Simulation summary

Calculations on lithium silver thallium selenide (LiAg₂TlSe₂) (#164) with GAM yield an E_form of -0.3 eV atom⁻¹. Calculations on La₅As₄P (#139) with SCAN+rVV10 yield an E_form of -1.8 eV atom⁻¹.